Computed values

Cu2InAlO4 [C2/m], under uniaxial strain of -1% in the [100] direction by DFT (PBEsol) => volume 11.7 Å³ per atom